We ran PBEsol ΔSCF on r²SCAN+rVV10 geometries on pristine InP(110) and found that its core-level P 2p3/2 binding energy (interior line, about 4 Å deep, from the vacuum level, calibrated to one measured line) is 133.51 eV.